Simulation summary

Compound & System & Method & Remark & Segregation energy from the film's middle (negative if favorable) [eV per Be] \\
\hline
(100) slab in vacuum with 7 cation layers cleaved from bulk rock-salt MgO (space group Fm-3m) & 3×3 lateral cell (79 Å²), no adsorbates, 1 substitutional Be at Mg sites, dopants in cation layer 1 from the surface & r2SCAN on r2SCAN+rVV10 geometries & the same calculation in r2SCAN+rVV10 missed its lab check & -0.221 \\
isolated slab with 6 metal-atom layers built from bulk ferroelectric Pca21 ZrO2 in the (100) orientation & polar c direction, nothing adsorbed, each 51 Å² 1×2 cell with 1 O vacancy and 1 Be in place of Zr, Be in the top cation plane & r2SCAN+rVV10 & this method missed its lab check; the doped film is only metastable with the dopants in the middle; includes a rearrangement of a face with the dopants in the middle & -1.986 \\